According to r2SCAN+rVV10, a cobalt substitutional on nickel (Co_{Ni}) in triclinic Ti5Ni4P4 in P-1, No. 2 (substitution level 1/8) has a substitution energy of 0.3 eV.
At the DFT-HSE06 level, Pb substituting for Si in Sc3SiC in Pm-3m (1 in 8) shows a substitution energy of -0.2 eV.
According to DFT-r2SCAN, a manganese substitutional on copper (Mn_{Cu}) in rhombohedral perovskite LaCuO3 (substitution level 1/8) has a density of states within about 0.4 eV of the Fermi level of 0.107 states/eV per atom, a spin polarisation near the Fermi level of 43.96 %, a net spin moment of the cell of 1.994 μB and a largest spin moment on one atom of 2.718 μB.
At the r2SCAN+rVV10 level, Fe substituting for Si in high-pressure clinoenstatite (MgSiO3) in C2/c (25% Fe) shows a net spin moment of the cell of 4 μB and a largest spin moment on one atom of 3.040 μB.
At the SevenNet-0 (machine-learned potential) level, a neutral palladium-on-scandium antisite (Pd_{Sc}) (8-fold site) in tetragonal Sc4PdGa3 in P4/mmm, No. 123 (32-site supercell, all Δμ = 0 relative to the elemental phases) (remark: doubtful: it relaxed to a cell whose proportions differ from the given one's by over 8%) shows a defect formation energy of -0.2 eV.
According to PBEsol+DMFT, a neutral nickel vacancy (V_{Ni}) in hexagonal YPt3Ni2 in P6/mmm, No. 191 (simulation box of 36 atoms) has a largest lasting moment of a d shell in the paramagnet of 0.228 μB and a largest instantaneous moment of a d shell of 1.038 μB.
According to DFT-PBEsol, a zinc substitutional on magnesium (Zn_{Mg}) in calcium titanate-type MgAl2O4 (substitution level 1/6) has a substitution energy of 3.0 eV.
At the DFT-r2SCAN level, the (100) surface plane of tetragonal NaAg2Cl3 in I4/mmm, No. 139 (d_slab = 9.7 Å) shows an electron affinity of 3.5 eV.
According to DFT-HSE06, I substituting for Br (site 2 of 2) in Tl2InBiBr6 in R3 (1 in 18) has a calculated widest gap near the Fermi level of 2.072 eV and a calculated gap between filled and empty levels of 2.072 eV.
According to PBEsol+DMFT, the (311) surface plane of Cu3Au-type VPt3 (d_slab = 3.5 Å) has a largest lasting moment of a d shell in the paramagnet of 1.433 μB, a largest instantaneous moment of a d shell of 2.269 μB and a mass enhancement of the quasiparticles of 1.807.
At the vdW-DF3-opt1 level, the (11-20) surface of Sc4InC2S in P-6m2 (5.0 Å film) shows a density of states within about 0.2 eV of the Fermi level of 0.473 states/eV per atom.
At the SCAN level, monoclinic Bi2Sb2S2Te3Se in Cm, No. 8 (remark: doubtful: it includes the strain energy of another functional's geometry) shows an energy of mixing from BiSbSTe2 and BiSbSSe2 in the Cm structure of 10.44 meV/atom.
According to DFT-HSE06, the (110) surface plane of monoclinic Mn3Fe4 in C2/m, No. 12 (d_slab = 7.6 Å) (remark: doubtful: the result may owe much to the strain of another method's geometry) has a work function of 4.2 eV.
According to r2SCAN+rVV10, orthorhombic La2RhZn3 in Pmm2, No. 25 has a density of states within about 0.4 eV of the Fermi level of 0.698 states/eV per atom.
According to DFT (LDA), a neutral Pt vacancy (site 3 of 3) in SnPt3SSe7 in P3m1 (48-atom cell, from the pure elements) (remark: doubtful: it includes the strain energy of another functional's geometry) has a defect formation energy of 3.1 eV.
At the EAM (force field) level, Co4Ni3Pt3 in Cmmm shows a bulk modulus of 199 GPa.
At the DFT (LDA) level, a neutral In-on-Ga antisite (site 3 of 3) in InGaAsSb in Pmm2 (24-atom cell, from the pure elements) (remark: doubtful: it includes the strain energy of another functional's geometry) shows a defect formation energy of 0.0 eV.
At the DFT-r2SCAN level, Cd substituting for Sn in Cu2ZnSnS4 in I-4 (1 in 4) shows a lattice constant a of 5.399 Å, a lattice constant c of 10.88 Å, a mean distance from the doped site to its 4 nearest neighbours of 2.503 Å and a change in volume per atom of -0.036 %.
According to DFT (LDA), the (100) surface plane of tetragonal BaSr2CaSb2O in I4mm, No. 107 (d_slab = 12.3 Å) (remark: doubtful: it includes the strain energy of another functional's geometry) has a surface energy of 0.9 J/m2.
At the DFT-HSE06 level, Rb2SbF5 in Cmcm shows an energy of formation of -2.7 eV/atom.
According to DFT-r2SCAN, a neutral rhodium-on-zirconium antisite (Rh_{Zr}) in tetragonal ZrIrRhIn in I-4m2, No. 119 (simulation box of 32 atoms) has a density of states within about 0.4 eV of the Fermi level of 0.338 states/eV per atom.
At the DFT-r2SCAN level, the (100) surface plane of tetragonal Ag2CuSbSe4 in I-42m, No. 121 (d_slab = 5.7 Å) shows a mean distance to the nearest neighbour of 2.494 Å, a distance between the film's outermost nuclei of 5.628 Å and a shortest distance between two atoms of 2.404 Å.
At the DFT-PBEsol level, tetragonal RuNi4Pd in P4/mmm, No. 123 shows a transverse speed of sound in a polycrystal of 3.150 km/s and an elastic Debye temperature of 462.9 K.
At the DFT-r2SCAN level, a (100) thin film of Y4ScSb5 (t_film ≈ 14 Å, surface ∥ parent {310}_cubic, outermost Y → Lu) shows a work function of 4.3 eV.
According to HSE12s, Sn2GeSi in P-3m1 has a calculated band gap of 0.0 eV.
According to TM, orthorhombic K2Ag2ZrTe4 in C222, No. 21 has a calculated widest gap near the Fermi level of 1.361 eV and a calculated gap between filled and empty levels of 1.361 eV.
According to r2SCAN+rVV10, a neutral nitrogen interstitial (N_{i}) in orthorhombic Zr5Si2As in Fmmm, No. 69 (32-site supercell, all Δμ = 0 relative to the elemental phases) has a defect formation energy of -2.7 eV.
According to PET-OMat-S (machine-learned potential), rhombohedral TiTa4NbGe3 in R3, No. 146 has a volume of 18 Å³/atom.
At the MS-B86bl level, Ta2NbCN2 in Cm shows a density of states within about 0.4 eV of the Fermi level of 0.407 states/eV per atom.
At the DFT-r2SCAN level, CsBrCl2 in P63/mmc shows a mean electron mass of 1.88 m_e.
At the DFT-r2SCAN level, trigonal Sc3Pt2 in P-3m1, No. 164 shows a lattice constant a of 4.571 Å, a lattice constant c of 5.629 Å, a density of 8.559 g/cm³, a mean distance to the nearest neighbour of 2.773 Å and a shortest distance between two atoms of 2.765 Å.
At the mBEEF level, Ge substituting for S in zinc-blende BeS in F-43m (1 in 27) shows a net spin moment of the cell of 2 μB and a largest spin moment on one atom of 0.616 μB.